MACE-MPA-0+D3(BJ) (machine-learned potential) gives Mo3S7TeW (P3m1) an energy of formation of -0.86 eV per atom.